When the elementary reaction SiH3CH3* → SiH2CH3* + H* on the Si-terminated (111) surface of C54-phase TiSi2 at a preadsorbed Br coverage of 8.8 nm⁻² (1.36 nm² of surface per periodic cell) is calculated with RPBE//rev-vdW-DF2 (remark: the layer has a lower arrangement that the search missed; the surface itself rearranges; the search may have missed a lower arrangement of the layer; may include a further rebuilding of the surface; the layer is metastable), the ETS − E(gas-phase reactant) is 1.82 eV.